{"formula": "Ga5As4Sb(100) slab", "sg": "Imm2", "case": "film thickness 6.1 Å", "xc": "GGA-PBE", "remark": "doubtful: it includes the strain energy of another functional's geometry", "surface energy per unit area [J/m2]": 0.56}
{"formula": "Li3PS2Se2(110) slab", "sg": "Fmm2", "case": "film thickness 14.4 Å", "xc": "GGA-PBEsol", "calculated VBM–CBM gap [eV]": 2.10}
{"formula": "Janus SnSSe", "case": "freestanding sheet, layer count 2", "xc": "GLLB-SC", "calculated direct band gap [eV]": 1.973}
{"formula": "Hf2ZrTi3H6", "sg": "Pm", "xc": "vdW-DF-cx", "mean atomic volume [Å^3/atom]": 11.2}
{"formula": "Mo2S2SeTe", "sg": "Pm", "case": "sheet, 1 layer", "xc": "PBE+D3(BJ)", "calculated direct band gap [eV]": 1.495}
{"formula": "CoAl3", "sg": "P4/mmm", "case": "point defect Zn_{Co}, 1/8 substitution", "xc": "DFT-LDA", "remark": "doubtful: it includes the strain energy of another functional's geometry", "substitution energy [eV]": 1.58}
{"formula": "BTaO4", "sg": "I41/amd", "case": "(110) surface, 13.2 Å film", "xc": "GGA-PBEsol", "mean nearest-neighbour distance [Å]": 1.569, "vertical distance between the film's topmost and bottommost nuclei [Å]": 12.78, "shortest interatomic distance [Å]": 1.458}
{"formula": "cubic Ag2O(111) slab", "case": "film thickness 5.4 Å", "xc": "r²SCAN", "ionization potential (IP) [eV]": 5.40}